| crystal | space group | case | functional | result |
|---|---|---|---|---|
| CrMn2C | Cmcm | neutral O interstitial (O_{i}), 24-site supercell | mTASK | average DOS within approximately ±0.4 eV of the Fermi level 0.813 states/eV per atom |
| ordered Ta0.5Nb0.5Mo3 | P4/mmm | Cr atom occupying a Nb lattice site (CrNb), site fraction 1/4 | r2SCAN+rVV10 | average DOS within approximately ±0.4 eV of the Fermi level 0.480 states/eV per atom |
| Hf2Zr2TaSe10 | P-3m1 | neutral Ta antisite on the Zr site (TaZr), 45-site supercell | HSE06+D3(BJ) | average DOS within approximately ±0.4 eV of the Fermi level 0.236 states/eV per atom |
| Y3Rh3In2 | P63/mcm | Sn substituting for In, 1 in 8 | BLYP | average DOS within approximately ±0.4 eV of the Fermi level 0.660 states/eV per atom |
| Co3Cu | Pmmn | - | LDA | average DOS within approximately ±0.4 eV of the Fermi level 1.159 states/eV per atom; spin polarization P close to the Fermi level -66.44 %; largest local spin magnetic moment μ_spin 1.590 μB |
| Pt2GeSn | Pmmn | - | HSE06 | average DOS within approximately ±0.4 eV of the Fermi level 0.306 states/eV per atom |
| nine-layer rhombohedral barium ruthenate | - | - | PBEsol | average DOS within approximately ±0.4 eV of the Fermi level 0.590 states/eV per atom |
| V3Si4Ge2 | C2 | - | OFR2 | average DOS within approximately ±0.4 eV of the Fermi level 0.470 states/eV per atom |